Simulation summary

monoclinic Pt$_2$La$_3$CaSi$_2$ (Pm)
functional: PET-OMAD-S (machine-learned potential)
enthalpy of formation: -0.97 eV/atom

orthorhombic Rh$_2$La$_2$MgLiSi$_4$ (C222)
functional: MACE-MPA-0 (machine-learned potential)
enthalpy of formation: -0.75 eV/atom

SnS (P4/nmm)
functional: DFT-LDA
remark: doubtful: it includes the strain energy of another functional's geometry
enthalpy of formation: -0.52 eV/atom
experimental value: SnS (Pnma): formation enthalpy = -100 kJ/mol (298 K)

rhombohedral Cu$_2$Ru$_3$TaTi$_4$ (R3m)
functional: r2SCAN+rVV10
enthalpy of formation: -0.43 eV/atom

orthorhombic Zn$_2$RhIr$_2$Y$_3$Mg (Amm2)
functional: PET-MAD-S 1.6 (machine-learned potential)
enthalpy of formation: -0.76 eV/atom

TiNb4Mo5 (P4/mmm)
functional: GGA-PBEsol
enthalpy of formation: -0.11 eV/atom

tetragonal Ru$_4$Fe$_4$Ir (I4/mmm)
functional: optPBE-vdW
remark: doubtful: it includes the strain energy of another functional's geometry
enthalpy of formation: 0.11 eV/atom

hexagonal Ir$_3$Ti (P6$_3$/mmc)
functional: r²SCAN
enthalpy of formation: -0.73 eV/atom

monoclinic HfLa$_2$CaO$_6$ (P2$_1$/c)
functional: GGA-PBEsol
enthalpy of formation: -3.46 eV/atom

Ag2HgSiSe3Te (Cm)
functional: vdW-DF2
remark: doubtful: it includes the strain energy of another functional's geometry
enthalpy of formation: -0.12 eV/atom

KNa2YBr6 (R3)
functional: GGA-PBEsol
enthalpy of formation: -1.88 eV/atom

rhombohedral Ga$_4$NiRu$_2$La (R$\bar{3}$m)
functional: GGA-PBEsol
enthalpy of formation: -0.43 eV/atom